Calculations on the (110) surface of Zr2ZnIn (space group Pmmm) (5.0 Å film) with DFT (r2SCAN) yield a density of states N(E) averaged over approximately E_F ± 0.2 eV of 1.119 states/eV per atom.

Calculations on the (110) face of Ba-Ga-Al compound BaGa2Al4 (space group Cmmm, No. 65) (8.6 Å film) with vdW-DF2 (remark: doubtful) yield a density of states N(E) averaged over approximately E_F ± 0.2 eV of 0.366 states/eV per atom.

Calculations on the Mg-Sc-Hf compound MgScHf (space group P4/nmm, No. 129) with BEEF-vdW yield a density of states N(E) averaged over approximately E_F ± 0.2 eV of 0.922 states/eV per atom.

Calculations on the Co-Ni-Cu compound CoNiCu2 (space group R3m, No. 160) with DFT (r2SCAN) yield a density of states N(E) averaged over approximately E_F ± 0.2 eV of 0.665 states/eV per atom, a mean Fermi velocity ⟨v_F⟩ of 4.233 10⁵ m/s, a spin polarization near the Fermi level of -57.26 % and a maximum site-projected spin moment of 1.965 μ_B.

With DFT-PBEsol, we obtain for the (100) face of calcium palladium platinum germanide (CaPdPtGe2) (space group I-4m2, No. 119) (4.3 Å film) a density of states N(E) averaged over approximately E_F ± 0.2 eV of 0.652 states/eV per atom.

Calculations on strontium gold silver germanide (SrAu2AgGe) (space group Imm2, No. 44) with DFT-PBEsol yield a density of states N(E) averaged over approximately E_F ± 0.2 eV of 0.425 states/eV per atom, a G_H of 15.94 GPa, an isotropic Young's modulus in the Voigt–Reuss–Hill (VRH) scheme of 44.84 GPa, a ν_VRH of 0.406, a longitudinal sound speed in the polycrystalline material of 3.142 km s⁻¹ and a transverse wave speed c_T in a polycrystalline solid of 1.248 km s⁻¹.

With DFT (r2SCAN), we obtain for the (110) surface of CuAl5 (space group Pmmm) (11.2 Å film) (remark: doubtful) a density of states N(E) averaged over approximately E_F ± 0.2 eV of 0.393 states/eV per atom.

Calculations on a (001) thin film of Ag-Cu compound Ag4Cu5 (about 12 Å thick ({531} on the underlying cubic axes), with Al for the outermost Ag) with DFT (r2SCAN) yield a density of states N(E) averaged over approximately E_F ± 0.2 eV of 0.330 states/eV per atom.